DFT results

According to harmonic transition-state theory on r2SCAN+rVV10//rev-vdW-DF2, splitting of chemisorbed SiCl3F into adsorbed SiCl3 and a fluorine adatom on Si-terminated NbSi2(10-12) (remark: the same calculation in rev-vdW-DF2 missed its lab check on barriers; the saddle is mainly another motion than the bond's breaking) has a log10 of the forward rate constant in s⁻¹ at 200 °C of 5.1, a log10 of the forward rate constant in s⁻¹ at 300 °C of 6.3, a log10 of the forward rate constant in s⁻¹ at 400 °C of 7.1, a log10 of the site-normalized backward rate constant in s⁻¹ at unit coverages, 300 °C of 2.6 and a log10 of the reaction probability per gas-surface collision at 300 °C of -6.7.
At the r2SCAN meta-GGA level, a Zn atom (bonded to 4 O; 3.53 Å from the defect) at interstitial H (charge -1; as H on metal; nearest metals Zn at 1.7 Å, In at 1.9 Å, Ga at 2.9 Å, Zn at 3.4 Å and Zn at 3.5 Å) in amorphous In-Ga-Zn oxide (In:Ga:Zn = 1:1:2) (remark: not checked against measurements; a learned potential made the glass; usually not the lowest form at this charge; without the cell's charged background, about 0.2 eV higher per unit of positive charge; with the core hole its sign may differ) shows a ΔE_B(Zn 1s, initial state) with respect to the pristine-film Zn average of -0.02 eV and an initial-state Zn 1s core-level binding energy shift relative to the same atom in the defect-free structure of 0.31 eV.